With r²SCAN, we obtain for the Au_i defect in α-Al2O3 (defect charge of +1) a Bader charge of Al (one atom 2.5 Å from the defect's centre) of 2.51 e, a Bader charge of O (one atom 2.6 Å from the defect's centre) of -1.63 e, a Bader charge of O (one atom 2.7 Å from the defect's centre) of -1.70 e, a Bader charge of O (one atom 3.0 Å from the defect's centre) of -1.70 e, a Bader charge of Al (one atom 3.1 Å from the defect's centre) of 2.49 e and a Bader charge of O (one atom 3.2 Å from the defect's centre) of -1.63 e.